With LDA, we obtain for the (11-20) surface of TiAl (P-6m2) (10.1 Å film) a density of states within about 0.2 eV of the Fermi level of 0.902 states/eV per atom.

With r2SCAN, we obtain for C1 Ge1 Si4 (No. 156) a density of states within about 0.2 eV of the Fermi level of 0.046 states/eV per atom.

With LDA, we obtain for the (11-20) surface of NbMoN2 (P-6m2) (8.9 Å film) a density of states within about 0.2 eV of the Fermi level of 0.439 states/eV per atom.

With PBE, we obtain for the (10-10) surface of MnNbP2 (P-3m1) (8.6 Å film) a density of states within about 0.2 eV of the Fermi level of 0.671 states/eV per atom, a spin polarisation near the Fermi level of -31.53 % and a largest spin moment on one atom of 2.895 μB.